First-principles data

We ran PBEsol ΔSCF on r2SCAN+rVV10 geometries on an F atom (bonded to Zn and Ga of the surface) of reacted CF2 (split into CF (on Ga and O) and F (on Ga and Zn)) on bare a-InGaZnO$_4$ (coverage 0.86 × 10¹⁴ cm⁻²) (remark: its lab check passed, but had no case like this; one small patch, and a learned potential made the glass; other products may be lower) and found that its F 1s core-level binding energy (CLBE, from the surface's pre-adsorption vacuum level, aligned to one measured peak) is 690.14 eV.
We ran r2SCAN-D4//PBE0-D3(BJ) on the gas-phase reaction SnCl3(NMe2) → SnCl3 + NMe2 (remark: not checked against measurements) and found that its DH_298 (bond dissociation enthalpy) is 213.9 kJ/mol.
When the reaction NH2* → NH* + H* (ligand's decomposition on a metal; following NH3 → NH2* + H) on pristine Ru(0001) surface (1.01 nm² simulation cell) is calculated with r2SCAN+rVV10 (remark: not checked against measurements), the energy of the products relative to the reactants is -0.70 eV.
When gaseous n-C3F7OCH3⁺ (doublet, in loosely held pieces, cation of: heptafluoropropyl methyl ether) is calculated with ωB97X-D3(BJ), the energy of zero-point vibrations is 2.193 eV.
We ran r2SCAN on HSE06 geometries on Fe on a lattice site (FeSi) in diamond cubic elemental silicon (Fd$\bar{3}$m) (charge +1, spin 3/2, about Cs symmetry, nucleus: Si with 4 Si at 2.36 to 2.38 Å, 3.8 Å from the atom with the most spin, mean of 2 alike) (remark: not fully relaxed; another electronic state than HSE06's; may be spin-contaminated; sensitive to the k-mesh) and found that its local spin population from Voronoi analysis is 0.001 electrons.
We ran HSE06 on the H-F pair (H$_\text{i}$–F$_\text{O}$) in quartz (silicon dioxide) (P3$_2$21) (charge -1, spin 1/2, about C1 symmetry, nucleus: Si with 1 H at 1.63 Å, 3 O at 1.67 to 1.71 Å, 1 F at 1.68 Å and 1 Si at 2.58 Å, 2.58 Å from the atom with the most spin) (remark: this charge is never the stable one; the isotropic part lacks core polarization) and found that its ²⁹Si Fermi contact term is 23.8 MHz and its ²⁹Si dipolar hyperfine coupling T (A∥ = a$_{iso}$ + 2T) is -9.12 MHz.
We ran r2SCAN+rVV10 on the ZrCl$_4$ adsorption complex on clean Cu(100) (intact molecule, surface coverage 0.99 nm^-2) and found that its distortion energy of the surface on adsorption is 0.34 eV, its adsorbate contribution to the deformation energy is 2.53 eV, its interaction energy of adsorbate and substrate frozen in their adsorbed geometries is -4.78 eV, its non-local van der Waals contribution to the adsorption energy is -0.69 eV, its ΔZPE of adsorption is 0.01 eV and its maximum harmonic frequency of the adsorbate is 298 1/cm.
We ran transition-state theory on r2SCAN+rVV10 on the reaction O-H* + HfCp2Me2 → O-Hf(C5H5)Me2* + CpH (HfCp2Me2 = bis(cyclopentadienyl)dimethylhafnium) at a full inhibitor layer of trimethoxy(propyl)silane (bound by Si(nPr)(OMe)3 + H* → SiC5H13O2* + CH4O; 2.5 per nm²) on amorphous HfO2 with 6.7 OH per nm² (1.19 nm² cell, gas at 10 Pa) (remark: not checked against measurements; from a constrained structure, not a true saddle; one patch of a glass that a learned potential made; other bonds change too; with estimated vibrations) and found that its log10 of the first-order pre-exponential factor for reaction of the adsorbed species in s⁻¹ at 250 °C is 11.3 and its log k (base 10, k in s⁻¹) for the surface reaction from the adsorbed state at 250 °C is -25.4.
When Fe replacing Al (FeAl) in w-aluminium nitride (charge state 0, 5 unpaired spins, defect concentration 1e20 cm⁻³, isotropic average) is calculated with r2SCAN + T-matrix and Boltzmann transport (remark: this method missed its lab check; leaves out scattering by the defect's spin or reorientation), the κ$_{ph}$ at T = 200 K is 319 W/(m K), the κ$_{ph}$ at T = 400 K is 146 W/(m K) and the κ$_{ph}$ at T = 600 K is 97.6 W/(m K).
When a pair of neutral S and Re atoms in vacuum (lowest state found, referenced to the free atoms) is calculated with scalar-relativistic PBE0 (remark: not checked against measurements), the pair potential V(r) at r = 0.25 Å is 11043.6 eV, the pair potential V(r) at r = 0.3 Å is 7037.9 eV, the pair potential V(r) at r = 0.35 Å is 4709.7 eV, the pair potential V(r) at r = 0.4 Å is 3264.0 eV, the pair potential V(r) at r = 0.45 Å is 2304.1 eV and the pair potential V(r) at r = 0.5 Å is 1654.5 eV.
We ran ωB97X-D3(BJ) on gaseous TeHCl⁻ (doublet, anion of: chlorohydridotellurium) and found that its energy of zero-point vibrations is 0.169 eV.
When Nb_Mo in freestanding 1L MoS$_2$ (2H phase, biaxial strain ε = −2%) is calculated with HSE06, the favoured charge state q for E$_F$ in the middle of the gap is -1 e, the upper limit of the stable charge-state range is 0.00 e and the minimum stable charge state is -1 e.
When the reactant-side complex (gas-phase protolysis, WOCl$_4$ + HCOOH → WO(HCOO)Cl$_3$ + HCl) (in the singlet electronic state) is calculated with ωB97M-V//ωB97X-D3(BJ) (remark: not checked against measurements), the ΔH_298 with respect to the isolated reactants is -71.4 kJ/mol.
When the removal of one surface atom as GeBr3(g) on germanium (100) surface, initially bare with p(2×2) buckled dimers, with 9.4 × 10¹⁴ Br atoms/cm² adsorbed (in-plane supercell area: 1.28 nm2) is calculated with RPBE//r2SCAN+rVV10 (remark: not checked against measurements; a rebuilt layer, which a real surface needn't reach; an upper bound), the ΔE$_{rem}$ (minimum over sites found, any ligands supplied by the surface) is 0.42 eV.
When Co_3/O-TiN(111) (full O layer on the next N sites) (minimum-energy surface-parallel geometry) is calculated with r2SCAN+rVV10 (remark: an idealized termination), the shortest intracluster Co–Co distance is 2.28 Å, the distance to the nearest surface O atom is 1.94 Å, the cluster charge by Bader (QTAIM) partitioning is 1.60 e, the m$_s$ of the cluster (Hirshfeld, net) is 6.9 μB and the cluster/support interaction energy with the isolated cluster kept at its adsorbed geometry (positive for attraction) is 4.08 eV.
When the step cyclo[CCCHCHCHCHCHCH]_ads → CHCHCHCHCCCHCH_ads on the IrSi(011) slab terminated by Si (bulk cell axes b < a < c) is calculated with harmonic transition-state theory on rev-vdW-DF2 (remark: this method missed its lab check on barriers), the 200 °C forward rate constant, log10(k/s⁻¹) is -0.6, the 300 °C forward rate constant, log10(k/s⁻¹) is 2.0, the 400 °C forward rate constant, log10(k/s⁻¹) is 3.7 and the log10 of the reverse rate constant in s⁻¹ at 300 °C is -2.4.
When the surface reaction SiH(ads) → H(ads) + Si(ads) on Rh(211) is calculated with harmonic transition-state theory on r2SCAN+rVV10//rev-vdW-DF2 (remark: the same calculation in rev-vdW-DF2 missed its lab check on barriers; the slab's lower magnetic state isn't used), the 200 °C forward rate constant, log10(k/s⁻¹) is 13.0, the 300 °C forward rate constant, log10(k/s⁻¹) is 13.1, the 400 °C forward rate constant, log10(k/s⁻¹) is 13.1 and the log10 of the reverse rate coefficient in s⁻¹ per surface site at 300 °C, for unit coverages of the reacting species is 9.6.
We ran optB88-vdW//r2SCAN+rVV10 on the reaction [C6H6N]* + Ru(tmm)(CO)3 → [C6H6N]Ru(tmm)(CO)2* + CO (Ru(tmm)(CO)3 = tricarbonyl(trimethylenemethane)ruthenium) at a full inhibitor layer of aniline (bound by aniline + OH* → C6H6N* + H2O; 3.9 per nm²) on amorphous Ta2O5 with 4.7 OH per nm² (1.27 nm² cell) (remark: not checked against measurements; one patch of a glass that a learned potential made; the slab has a lower form) and found that its transition-state level, with the zero of energy at the separated reactants is 1.70 eV, its reaction barrier from the adsorbed state is 2.44 eV, its ΔE$_{rxn}$ (separated reactants → adsorbed products) is 1.76 eV and its overall reaction energy, separated reactants to separated products is 1.77 eV.
When an H atom (of a hydroxyl; nearest O at 0.990 and 1.69 Å; its O has Ga at 1.97 Å (which has 5 O), Ga at 1.99 Å (5 O), Zn at 2.37 Å (5 O)) at interstitial H (charge +1; as a hydroxyl; nearest metals Ga at 2.3 Å, Ga at 2.5 Å, Ga at 2.5 Å, In at 2.6 Å and Zn at 3.0 Å) in amorphous In-Ga-Zn-O (In:Ga:Zn = 2:2:1) is calculated with HSE06 on r2SCAN geometries (remark: such values missed their lab check, which had only other elements; a learned potential made the glass), the electric quadrupole coupling constant C_Q of the ²H nucleus is 0.213 MHz and the electric field gradient asymmetry parameter is 0.03.
We ran r2SCAN+rVV10 on a single Mo adatom on one layer of pseudomorphic Mo on W(110) (remark: not checked against measurements; the added element's arrangement is assumed) and found that its minimum activation energy for surface diffusion by hopping is 0.627 eV.
We ran HSE06-D3(BJ)//r2SCAN+rVV10 on the reaction O-InMe2* + O → O-InMe(CH2)* + OH (hydrogen abstraction by a radical; following O-H* + InMe3 → O-InMe2* + CH4; the grafted In is bonded to one O and one OH of the surface) on hydroxylated bixbyite In2O3(111), with 3.4 bridging OH per nm² (1.78 nm² cell) (remark: not checked against measurements) and found that its reaction energy ΔE, separated reactants → separated products is -0.05 eV.
We ran r2SCAN with HSE06 band edges on interstitial F in zinc-blende GaP (F-43m) (in the growth that favours it most, with chemical potentials relative to the elements of -3.53 eV for F) (remark: a lower state may be missing; not checked against measurements) and found that its formation energy at the VBM for charge state +1 is 1.64 eV, its formation energy at the VBM for charge state -1 is 2.65 eV and its E$_{form}$ (E$_F$ at midgap) is 1.52 eV.
When SiClF* ⟶ SiF* + Cl* at the Ni-terminated (100) facet of δ-phase Ni$_2$Si (lattice constants b < a < c) is calculated with RPBE//rev-vdW-DF2 (remark: not checked against measurements), the reaction energy for separately adsorbed reactants and products is -0.22 eV.
When the gas-phase protolysis SnCl4 + HCOOH → Sn(HCOO)Cl3 + HCl is calculated with PBE0-D3(BJ)//ωB97X-D3(BJ) (remark: the same calculation in ωB97M-V missed its lab check on activation energies), the ΔH‡(298 K) relative to separated reactants on the singlet surface is 42.8 kJ/mol.